Calculated properties

bare molybdenum(110), triethylaluminium adsorbed, 1.12 nm² surface unit cell
functional: r2SCAN+rVV10
adsorption-induced change in cell dipole moment, positive with the positive end outward: 0.51 e Å
work function change ΔΦ on adsorption: -0.86 eV
adsorption-energy ZPE correction: -0.06 eV
entropy change upon adsorption within the harmonic approximation, T = 250 °C, p = 1 bar: -225 J/(mol K)

a single Rh adatom on diamond(111), with one H on each top C atom
functional: r2SCAN+rVV10
remark: this method missed its lab check on barriers; it has partly or wholly broken a bond of the surface
hopping diffusion barrier E_hop along the lowest-barrier direction: 1.300 eV

cubic Y₂O₃ in No. 206, N-for-O substitution (NO), charge +3, spin 1, about C1 symmetry, nucleus: O with 4 Y at 2.28 to 2.31 Å, 2.88 Å from the atom with the most spin
functional: HSE06
remark: this charge is never the stable one
isotropic part of the ¹⁷O hyperfine tensor: -2.75 MHz
axial component of the ¹⁷O hyperfine tensor, (A∥ − A_iso)/2: -2.81 MHz
¹⁷O nuclear quadrupole coupling e²Qq/h: 1.02 MHz
η_Q: 0.70
atomic spin population (Voronoi partitioning): 0.029 electrons
l = 0 projected spin population in the atom's PAW sphere: 0.001 electrons

a-In–Ga–Zn–O with cation ratio In:Ga:Zn = 2:1:1, O vacancy (charge +1; the missing O was bonded to 3 In and 1 Zn; nearest metals In at 2.1 Å, Zn at 2.2 Å, In at 2.3 Å, In at 2.5 Å and Ga at 3.3 Å)
functional: r²SCAN
remark: not checked against measurements; a learned potential made the glass; it may ionize in a larger cell; this form is never the stable one in HSE06
rms width of the whole ESR spectrum from In, Ga and H hyperfine coupling: 208.7 mT
root-mean-square width of the entire electron spin resonance spectrum arising from indium, gallium and hydrogen hyperfine interactions (neglecting the nucleus that broadens it most): 138.5 mT
unpaired-spin participation ratio relative to the cell size (about 170 atoms): 0.129

orthorhombic Ni₂Si in No. 62, (101) surface, outer planes as cut: Ni/Ni/Si/Ni at depths of 0.0/0.1/0.3/0.6 Å, axes: 5.0 × 3.7 × 7.0 Å
functional: rev-vdW-DF2
remark: not checked against measurements
surface energy (at mid-range chemical potentials): 2.71 J/m2
surface energy (Si-poor limit): 2.60 J/m2
surface energy (Si-rich limit): 2.82 J/m2

polar orthorhombic (Pca21) Hf0.5Zr0.5O2 with Sc on 6.25% of the cation sites, compensating vacancies on 1.56% of the O sites and uncompensated vacancies on 1.56% of the O sites, stress-free, one quasi-random Hf15Zr15Sc2O62 cell, single domain, axis 1 the long one and 3 along the polarization as counted from fluorite
functional: HSE06
remark: not checked against measurements
piezoelectric tensor component e33: -1.30 C m⁻²
piezoelectric tensor component e31: -1.67 C m⁻²
piezoelectric tensor component e32: -1.43 C m⁻²
piezoelectric tensor component e15: -0.28 C m⁻²
piezoelectric tensor component e24: 0.52 C m⁻²

diamond cubic Si in Fd-3m, Al on Si's site next to a vacancy of Si, charge -2, spin 1/2, about C2h symmetry, nucleus: Si with 4 Si at 2.35 to 2.36 Å, 3.98 Å from the atom with the most spin, mean of 4 alike
functional: HSE06
atomic spin population (Voronoi partitioning): 0.016 electrons
l = 0 projected spin population in the atom's PAW sphere: 0.001 electrons
p-orbital spin population in the atom's PAW sphere: 0.007 electrons

zinc-blende BP in No. 216, Zr-for-B substitution (ZrB), charge state +1, off-center Zr, free-carrier scattering neglected, defect concentration 1×10²⁰ cm⁻³
functional: HSE06 (partly with r2SCAN force constants) + T-matrix and Boltzmann transport
remark: the same calculation in r2SCAN missed its lab check on dopants that give free carriers; from a small supercell, whose images affect the defect strongly
mean phonon-defect scattering rate at 1.5 THz (force-constant perturbation only): 0.14 ns⁻¹
mean phonon-defect scattering rate at 2 THz (force-constant perturbation only): 0.46 ns⁻¹
mean phonon-defect scattering rate at 3 THz (force-constant perturbation only): 2.6 ns⁻¹
mean phonon-defect scattering rate at 4 THz (force-constant perturbation only): 9.7 ns⁻¹
mean phonon-defect scattering rate at 6 THz (force-constant perturbation only): 190 ns⁻¹
mean phonon-defect scattering rate at 8 THz (force-constant perturbation only): 160 ns⁻¹

monoclinic ordered Sc₀.₁₂₅Al₀.₈₇₅N in No. 8, interstitial Co atom (Coᵢ), chemically ordered alloy
functional: r2SCAN with HSE06 band edges
remark: a lower state may be missing
ZPL energy for electron capture by the +2 charge state: 3.20 eV
relaxation energy for electron capture in charge state +2: 0.66 eV
mean phonon energy ħω for electron capture at q = +2: 81 meV
lower bound to the Huang-Rhys S factor for electron capture at a centre in charge state +2: 8.1
classical electron capture barrier for charge state +2: 2.46 eV
emission FWHM at 300 K for electron capture in charge state +2: 0.57 eV

wurtzite ZnO, oxygen divacancy (VO–VO), charge +1, spin 1/2, about C1 symmetry, nucleus: Zn with 3 O at 1.93 to 1.94 Å, 3.35 Å from the atom with the most spin
functional: HSE06
remark: this charge is never the stable one; the isotropic part lacks core polarization
principal component of A(⁶⁷Zn) with the smallest absolute value: 65.2 MHz
middle ⁶⁷Zn A-tensor principal value (ordered by magnitude): 65.5 MHz
⁶⁷Zn principal hyperfine coupling constant (largest in magnitude): 81.5 MHz

Al(CH3)3I adsorbed on Al-terminated θ-CuAl2(001)
functional: rev-vdW-DF2
remark: this method missed its lab check; some starts fell apart, so it may be short-lived
formation energy taking Al(s), CH₄(g), HI(g) and H₂(g) as the reference states: -0.46 eV

polar orthorhombic (Pca21) ZrO2 with Lu on 3.12% of the cation sites and Ta on 3.12% of the cation sites, stress-free, one quasi-random Zr30LuTaO64 cell
functional: PBEsol
remark: not checked against measurements
unit-cell edge length a: 5.257 Å
cell parameter b: 5.051 Å
cell parameter c: 5.072 Å

the reaction CHC(O)O* + O* → CC(O)O* + OH* on Ir(211)
functional: RPBE//rev-vdW-DF2
barrier height from the separately adsorbed reactants: 1.89 eV

CdCl2-type NiI₂ in No. 166
functional: RPBE//rev-vdW-DF2
remark: not checked against measurements; open d shells are described poorly without a U
formation energy (from solid Ni and I₂ gas): -0.12 eV atom⁻¹

Pd2Al3 in P-3m1, Al vacancy, site of multiplicity 2 and symmetry 3m.
functional: PBEsol + dilute-defect thermodynamics with r2SCAN vibrations
remark: the same calculation in r2SCAN missed its lab check on diffusion in compounds
base-10 logarithm of the equilibrium number of defects per lattice site at 400 °C in the stoichiometric compound: -17.7
base-10 logarithm of the equilibrium number of defects per lattice site at 400 °C in off-stoichiometric material with 0.2 at.% excess aluminum: -18.1
base-10 logarithm of the equilibrium number of defects per lattice site at 400 °C in off-stoichiometric material with 0.2 at.% excess palladium: -17.3

hydrogenated a-SiC containing 42 atom % H (Si₄₀C₄₄H₆₀ supercell), reaction Si-Si + H2 → Si-H + H-Si of one molecule with one Si-Si bond, at one 2.29 Å bond picked for a low transition state, with the attacked Si bonded to 2 C and 2 Si, and the leaving Si to 1 H, 2 C and 1 Si at angles of 94°, 107° and 116° to the bond, in the product
functional: r2SCAN+rVV10
remark: the glass is a bond-switching model; other bonds change too
net Bader charge of the silicon atom under attack: 1.72 e
Bader charge on the leaving Si atom: 2.57 e
partial charge (Bader) on the attacking H of the molecule: -0.72 e
q_Bader(transferred H): -0.65 e